| Formula | Case | Method | Remark | Apparent activation energy relative to the separated reactants [eV] |
|---|---|---|---|---|
| TiN(111), with a full layer of NH in the places of the next N | reaction N-H* + MoCl5 → N-MoCl4* + HCl, 0.93 nm² cell | RPBE//r²SCAN+rVV10 | r2SCAN+rVV10 missed its lab check on barriers; a lower path may exist | 0.75 |